crystal, space group, theory, result
Ba9Sc2Si6O24, R-3, r²SCAN shifted to the HSE06 gap, refractive index in the long-wavelength limit 1.78; ion-clamped dielectric constant 3.16; refractive index at a wavelength of 589 nm 1.80; long-wavelength birefringence 0.010; birefringence at 589 nm 0.011; V-number 54
NaCd2GaF8, Cmmm, HSE06 hybrid DFT, computed band-gap energy 6.0 eV
Sr2MgPt3Zn4, P-4m2, r2SCAN meta-GGA, bulk modulus B 81 GPa
Ca2Rh3CuSb4, P-4m2, r2SCAN meta-GGA, spectral width of the indefinite-permittivity range 0.00 eV; average interband ε₂ between 800 and 2500 nm 28
NaTl3Pa2S6, C2/m, r²SCAN+rVV10, magnetic moment 0.0 μB per atom
BaNbAs, P4/nmm, r²SCAN+rVV10, EFG tensor eigenvalue V_zz for Ba -9.88 ×10²¹ V/m²; barium electric field gradient (EFG) asymmetry parameter 0.00; modulus of the barium nuclear quadrupole coupling e²Qq/h 56.4 MHz; highest-frequency Ba NQR line 28.2 MHz; EFG tensor eigenvalue V_zz for Nb 3.95 ×10²¹ V/m²; niobium electric field gradient (EFG) asymmetry parameter 0.00
Sc3NiPd2Ga3, P-62m, r2SCAN meta-GGA, volume 17 A^3/atom
BaHgGa2Br8, R-3, r²SCAN+rVV10, ⟨V_Bader⟩(Ba) 29.3 Å³; ⟨V_Bader⟩(Hg) 42.1 Å³; ⟨V_Bader⟩(Ga) 12.7 Å³; ⟨V_Bader⟩(Br) 39.3 Å³